According to PBE+D3(BJ), In₂B₄N₃P₃ [Amm2, orthorhombic] (remark: doubtful) has a hole eff. mass (directional harmonic avg.) of 0.370 m₀.
At the DFT (PBEsol) level, WCaPb₂O₆ [Fm3̄m, cubic] (remark: doubtful) shows a hole eff. mass (directional harmonic avg.) of 1.835 m₀.
At the RPBE level, ZrHfPb₂O₆ [R3m, rhombohedral] (remark: doubtful) shows a hole eff. mass (directional harmonic avg.) of 0.937 m₀.
According to RPBE, ZrAl₂ZnN₄ [Pm, monoclinic] (remark: doubtful) has a hole eff. mass (directional harmonic avg.) of 2.337 m₀.